Computed values

When BaCa$_2$O$_5$Si (P-42m, no. 111) is calculated with MACE-MPA-0 (machine-learned potential), the cell volume per atom is 15.8 Å^3/atom.